First-principles data

Within DD-PBE0 on HSE06 geometries, interstitial Co (Coᵢ) in zinc-blende GaAs [F-43m, No. 216] (charge +1, spin 1, about Td symmetry) is found to have a net spin magnetization summed over all As sites of 0.11 electrons, a net spin magnetization summed over all Co sites of 1.78 electrons and a net spin magnetization summed over all Ga sites of 0.11 electrons.